Simulation summary

CuPd2AuSn2 (P-3m1), at 7.5 GPa; r2SCAN meta-GGA; lattice constant a 4.551 Å; lattice constant c 5.446 Å; density 12.08 g/cm³; mean distance to the nearest neighbour 2.667 Å; shortest distance from Sn to its first shell of neighbours 2.640 Å; longest distance from Sn to its first shell of neighbours 3.030 Å
hexagonal MoTiGe2 (No. 187), +0.8% biaxial strain in the (0001) plane; r2SCAN meta-GGA; lattice constant a 3.066 Å; lattice constant c 7.871 Å; density 7.492 g/cm³; mean distance to the nearest neighbour 2.627 Å; shortest distance from Ge to its first shell of neighbours 2.607 Å; longest distance from Ge to its first shell of neighbours 3.066 Å
monoclinic ZrHf3N4 (No. 12), -1.5% uniaxial strain along [010]; r2SCAN meta-GGA; lattice constant a 10.69 Å; lattice constant b 3.153 Å; lattice constant c 5.577 Å; density 12.26 g/cm³; mean distance to the nearest neighbour 2.242 Å; shortest distance from N to its first shell of neighbours 2.222 Å
trigonal Ni2MgGe2O8 (No. 165); PBE+U; lattice constant a 5.199 Å; lattice constant c 14.52 Å
tetragonal LiAgO (No. 123), at 2.5 GPa; GGA-PBEsol; lattice constant a 2.878 Å; lattice constant c 4.116 Å; density 6.373 g/cm³; mean distance to the nearest neighbour 2.043 Å
orthorhombic Ni2Pd3CoFe2 (No. 47); DFT-LDA; lattice constant a 3.573 Å; lattice constant b 3.707 Å; lattice constant c 7.232 Å; density 10.53 g/cm³; mean distance to the nearest neighbour 2.504 Å; shortest distance from Pd to its first shell of neighbours 2.499 Å
monoclinic PdLaKO3 (No. 12), +0.8% biaxial strain in the (010) plane; GGA-PBE; lattice constant a 13.61 Å; lattice constant b 3.990 Å; lattice constant c 7.687 Å; density 5.486 g/cm³; mean distance to the nearest neighbour 2.227 Å; shortest distance from Pd to its first shell of neighbours 2.015 Å
cubic SnNiRhMn (No. 216); GGA-PBEsol; lattice constant a 6.112 Å; density 9.752 g/cm³; mean distance to the nearest neighbour 2.647 Å; shortest distance from Ni to its first shell of neighbours 2.647 Å; longest distance from Ni to its first shell of neighbours 2.647 Å